DFT results

At the LAK on r2SCAN geometries level, a Zn atom (bonded to 3 O; to 4 O without the defect; 2.50 Å from the defect) at an O vacancy holding two H (charge 0; as two H on metals; the missing O was bonded to 2 In and 1 Zn; nearest metals In at 2.1 Å, In at 2.5 Å, Zn at 2.5 Å, Zn at 2.6 Å and Zn at 3.7 Å) in amorphous InGaZnO₄ with a low mass density of 4.75 g cm⁻³ (remark: such values missed their lab check; a learned potential made the glass) shows a ⁶⁷Zn quadrupole coupling C_Q (eQV_zz/h) of 58.1 MHz.